compound & symmetry & case & functional & calculated electronic band gap [eV] \\
\hline
LiBr & - & (11-20) film, about 8 Å thick, with Cl for the outermost Br & MS2 & 6.07 \\
La2STe2 & Cmc21 & (100) surface, 9.0 Å film & N12-SX & 1.84 \\
Y$_{2}$CuTe & Cmcm & - & HSE06 & 0.00 \\
Sc$_{2}$ZrAl$_{5}$ & I4/mmm & (100)-oriented surface, 10.2 Å film & HSE06 & 0.00 \\
BaRuRhP$_{2}$ & I$\bar{4}$m2 & - & r2SCAN & 0.00 \\
Rb$_{2}$Se$_{5}$ & C2/m & (010)-oriented surface, 12.7 Å film & MGGAC & 1.46 \\
LuScCu$_{2}$O$_{2}$Se$_{2}$ & P4mm & - & DSH & 2.58 \\
Ba$_{2}$PbF$_{6}$ & Immm & - & SOGGA & 4.87 \\
LiTiFePt & F-43m & (110) surface, 6.2 Å film & PBEsol & 0.00 \\
NbAu4 & I4/mmm & (001) surface, 10.2 Å film & HSE06 & 0.00 \\
HfZrNb$_{2}$Sn$_{2}$ & I4mm & - & PBEsol+DMFT & 0.00 \\
Sb2OSSe & C2/m & - & HISS+SOC & 1.84 \\
TaSiP & - & thin film exposing the (100) face, about 8 Å thick (on the ordered crystal's own axes), with W for the outermost Ta & r2SCAN & 0.00 \\
Pt3Si & C2/m & - & r²SCAN+rVV10 & 0.00 \\
MgCdSSe & Pmn21 & - & BLYP & 1.48 \\
NiSe$_{4}$S$_{2}$F$_{2}$ & Cm & - & N12-SX & 2.12 \\
TaTe3 & P21/m & sheet, 2 layers & HSE03 & 0.00 \\
KTl$_{2}$Br$_{3}$ & Immm & (010)-oriented surface, 6.5 Å film & HSE06 & 4.16 \\
MgAg$_{3}$ZnGa & P2$_{1}$/m & (001)-oriented surface, 8.9 Å film & HISS & 0.00 \\
Mo$_{2}$SSe$_{2}$Te & Cm & - & HISS & 1.50 \\
Pd$_{2}$AuZn & Fm$\bar{3}$m & - & HSE06 & 0.00 \\
Mg$_{4}$La$_{2}$PtCu & Amm2 & - & r2SCAN & 0.00 \\
LaScZn$_{2}$ & P4/mmm & (110)-oriented surface, 4.9 Å film & HSE06 & 0.00 \\
PbTe$_{2}$ & I4/mcm & (100)-oriented surface, 3.4 Å film & r2SCAN & 0.00 \\